- Ta5N6 (P63/mcm), interstitial Ru: r²SCAN (remark: not checked against measurements; the ideal crystal is unstable in this method) Ru defect formation energy (reference: elemental bulk Ru) 4.25 eV
- gaseous InC9H23N2O in the saturated vapor over solid In2(C7H17N2O)2(Me)4 (C7H17N2O has SMILES CN(C)CC([O-])CN(C)C), molecular crystal, space group P-1, 1 formula unit per primitive cell, an ordered model of a disordered crystal: PBE0-D4//rev-vdW-DF2 (remark: the same calculation in rev-vdW-DF2 missed its lab check on differences between like compounds; melting and decomposition are ignored; this method overstates metal-organics' vapor pressures, on average over tenfold; a very soft mode may overstate the entropy and pressure) molar fraction at a saturation vapour pressure of 1 Torr 0.0015
- the aqueous reaction CH3C(O)OOH + GeF(OH)2(GeH3) → CH3COOH + GeF(OH)2(OGeH3), undissociated molecules at 1 mol/L in pure water, no explicit solvent: PBE0-D3(BJ)/SMD//B3LYP-D4 (remark: checked against only a few measurements) ΔG at 25 °C -339.2 kJ/mol
- rutile GeO₂, O-site P: r²SCAN net atomic charge of P from Bader analysis, defect charge state +7 3.90 e
- 1T-HfS2 (P-3m1), C on Hf's site, with the pure elements as reservoirs: HSE (remark: a hybrid suits this metal reservoir poorly; not checked against measurements) midgap formation energy 8.68 eV, thermodynamically stable charge state at E_F = E_VBM + E_g/2 0.00 e, formation energy in the +2 charge state with the Fermi level at the valence band maximum 7.86 eV, formation energy in the 0 charge state with the Fermi level at the valence band maximum 8.68 eV, formation energy in the -2 charge state with the Fermi level at the valence band maximum 11.78 eV
- SiO₂-on-Si₃N₄ structure, Si atom (bonded to 1 O at 1.65 Å, 2 N at 1.72 to 1.73 Å and 1 Si at 2.30 Å; 1.4 Å from the defect's centre; 1.2 Å into the amorphous Si3N4 from the interface) at an O vacancy (charge 0; 0.2 Å into the amorphous SiO2 from the interface) in a stack: PBEsol ΔSCF on HSE06 geometries (remark: atoms' shifts narrowly missed their lab check; one small model of the interface; the frozen core made Si's shifts 12% too large in test molecules) defect-induced shift in the Si 2p binding energy of the same atom -0.68 eV, initial-state part of the defect-induced Si 2p BE shift (same atom, with vs. without the defect) -0.34 eV, final-state component of the Si 2p CLS vs. the same atom in the defect-free cell -0.34 eV
- hexagonal Ru (P6₃/mmc, No. 194), pair of substitutional copper (replacing ruthenium) and interstitial nitrogen atoms, 96-site supercell, pair separation 2.02 Å, 2 common host neighbors, N coordinated by 5 Ru: r²SCAN shortest nitrogen-ruthenium distance 2.00 Å
- wet-etch step in which HCl in water breaks the Al-As bond of the AlAs cluster model AlCl₂(H₂O)-AsH₂, direct mechanism without adduct formation, not the lowest-energy route found, 3 extra explicit waters, 1 mol L⁻¹ pre-associated etchant: PBE0-D3(BJ)/SMD//B3LYP-D4 (remark: this method missed its lab check; the metal has fewer neighbors than in many solids, so may react far more easily than its film; the metal may hold too few waters; ωB97M-V's barriers on metals are below measured ones) largest free energy barrier at 25 °C measured from the reactants or any preceding minimum 52.1 kJ/mol
- hexagonal TaN (P6̄2m, No. 189), Hf diffusion by exchange with a vacancy, substitutional on the Ta site, paired with V_Ta: r²SCAN net atomic charge of Hf from Bader analysis, lowest-energy state 2.03 e, m_Hf, lowest-energy state 0 μ_B, relaxation volume in the lowest-energy state -1.4 Å^3, minimum Hf-N distance in the ground state 2.20 Å
- HfB2 (P6/mmm), Ca migration by the vacancy mechanism, on Hf's site, paired with a vacancy of Hf: r²SCAN Bader charge on Ca at the saddle point 1.11 e, μ(Ca) at the transition state 0 μ_B, relaxation volume at the saddle point 6.9 Å^3, nearest calcium-boron distance at the transition state 2.49 Å, nearest calcium-hafnium distance at the transition state 2.60 Å
- NiAl (Pm-3m), K migration by the vacancy mechanism, on Al's site, paired with a vacancy of Al: PBEsol on r²SCAN geometries (remark: the same calculation in r2SCAN missed its lab check) E_a for diffusion at constant c_v 1.58 eV
- ZnSe, Zn-site Cr, net magnetization 4 μB (q = 0), 5 μB (q = -1): DD-r²SCAN (remark: the carrier changes its orbital on the way; such barriers missed their lab check, and real ones can be far lower) ΔE_b for electron capture, q = 0 (classical, from potential energy curves along the configuration coordinate) 0.10 eV, Marcus electron-capture barrier, q = 0 0.11 eV
- GeO₂/Ge(110) interface, O atom (bonded to 2 Ge at 1.73 to 1.79 Å with an angle of 134°; 3.4 Å from the defect's centre; 0.6 Å into the amorphous GeO2 from the interface) at a Ge dangling bond (backed by three Ge) (charge -1; 0.5 Å into the Ge from the interface) in a stack: HSE (remark: one small model of the interface) ground-state intrinsic atomic orbital (IAO) charge on the oxygen atom -0.82 e
- TiN (Fm-3m), (375) surface, unreconstructed, vicinal to Ti-ended (111), second lowest-energy edge termination in PBEsol at midway chemical potentials, whose least coordinated atom is Ti with 2 neighbours, stoichiometric: RPBE on rescaled PBEsol geometries (remark: not checked against measurements) WF 3.58 eV; vs lab value: TiN (Fm-3m): work function 4.6 eV
- 4H-SiC (P6₃mc, No. 186), Si-site Be complexed with Si-site vanadium, ground-state configuration in each charge state: DD-r²SCAN (remark: not checked against measurements) V_rel (q = -1, E_F = VBM) 1.0 Å^3, relaxation volume in charge state -1 with the Fermi level at the conduction band minimum 0.6 Å^3, change in formation energy per unit tensile biaxial strain in the (001) plane for charge state -1 with the Fermi level at the valence band maximum -41 meV/%, minimum ∂E_form/∂ε over orientations, uniaxial tension along [100] with lateral relaxation, charge state -1, Fermi level at E_v -36 meV/%, max ∂E_form/∂ε for [100] uniaxial stress, tension positive, maximum taken over orientations, charge state q = -1, ε_F = VBM -7 meV/%
- ordered Hf₀.₅Zr₀.₅O₂ (P2₁, No. 4), Pd in an interstitial position, ordered phase of the alloy: DD-RSH-CAM (remark: a further charge may be stable; a lower state may be missing; this method missed its lab check) most positive stable charge 4 e, lowest thermodynamically stable charge state -4 e
- hydroxylated m-ZrO₂(001) with 7.5 bridging OH/nm², band of the bend of OH bonded to Mo and two Zr (the lower in wavenumber of 2 such; one mode per cell) at the reacting site after the step O-H* + MoO2Cl2 → O-MoO2Cl* + HCl, A_cell = 1.1 nm²: r²SCAN+rVV10 (remark: the product may have lower forms; less sure, as it couples to atoms that were held) weight of the assigned motion in the band 80 %
- cubic Y₂O₃, O-site F complexed with Y-site Si, charge -2, C1 symmetry, further mode above the host's phonon bands: the only one, largest on an O with 3 Y as neighbours: r²SCAN (remark: the structure may be metastable in r2SCAN) ν_harm 648 cm-1
- prereaction complex for gas-phase formation of Sc(CH₃CH₂O)Cl₂ and HCl from ScCl₃ and CH₃CH₂OH by protonolysis, 2S+1 = 1: ωB97M-V//ωB97X-D3(BJ) (remark: not checked against measurements) ΔH_298 with respect to the isolated reactants -145.8 kJ/mol
- clean Ta(110) single-crystal surface, ordered monolayer of the sulfonic acid C18H38O3S (R-SO3H → RSO3* + ½ H2, R = octadecyl), 4.35 molecules/nm², 1 per cell: optB88-vdW on rev-vdW-DF2 geometries (remark: not checked against measurements) average reaction energy per adsorbate (uncoated surface and gas as reference, negative = favourable) -4.63 eV
- amorphous SiO₂ surface with 4.1 OH groups per square nanometer, reaction O-SiMe2Cl* + H2O → O-SiMe2(OH)* + HCl (co-reactant's ligand exchange; following O-H* + SiMe2Cl2 → O-SiMe2Cl* + HCl; the grafted Si is bonded to one O of the surface), lateral cell size 1.45 nm²: transition-state theory on rev-vdW-DF2//r²SCAN+rVV10 (remark: r2SCAN+rVV10 missed its lab check on barriers; one patch of a glass that a learned potential made) log10 of the rate constant (s⁻¹) for reaction from the adsorbed state at 300 °C 1.4, log10 of the rate constant (s⁻¹) for reaction from the adsorbed state at 400 °C 2.6
- α-Al₂O₃, Al-site Mg complexed with Al-site Zr, ground-state configuration in each charge state: DD-r²SCAN (remark: the supercell may bias an open shell's anisotropy; not checked against measurements) change in formation energy per unit tensile biaxial strain in the (001) plane for charge state +1 with the Fermi level at the valence band maximum -390 meV/%, minimum ∂E_form/∂ε over orientations, uniaxial tension along [100] with lateral relaxation, charge state +1, Fermi level at E_v -143 meV/%, max ∂E_form/∂ε for [100] uniaxial stress, tension positive, maximum taken over orientations, charge state q = +1, ε_F = VBM -132 meV/%
- ZrN (Fm-3m), Ir on Zr's site: optB86b-vdW on r²SCAN geometries (remark: not checked against measurements) solution energy of Ir relative to bulk Ir and bulk Zr 5.75 eV
- cubic GaAs (F4̄3m, No. 216), Bi substituting for As at the Ga core of the full 60° dislocation, Burgers vector 1/2⟨110⟩, line along ⟨110⟩, glide plane (111), core structure: glide set, with a 5/7 ring and a single period, one defect per 16.0 Å of line: r²SCAN shortest interatomic distance from Bi in the bulk crystal (charge state 0) 2.64 Å, net charge on the bismuth atom from Löwdin population analysis, for the bulk defect with total charge 0 0.20 e, defect-induced volume change upon relaxation in the bulk, charge 0 15.7 Å^3